MgMnF4 in P21/c was studied in r2SCAN+U, where its ⟨q_Bader⟩(Mg) equals 1.80 e, its ⟨q_Bader⟩(Mn) equals 1.66 e and its ⟨q_Bader⟩(F) equals -0.86 e.